We ran RPBE at r2SCAN's lattice on a complex of a nitrogen substitutional on phosphorus and an interstitial hydrogen atom in zinc-blende GaP (F-43m) (-1 charge state, C_2v configuration) (remark: the cell may be too small) and found that its ⟨d(H–Ga)⟩ (defect H, 2 neighbors, 64-site cell, 1 k-point) is 1.803 Å and its ⟨d(N–Ga)⟩ (defect N, 2 neighbors, 64-site cell, 1 k-point) is 2.007 Å.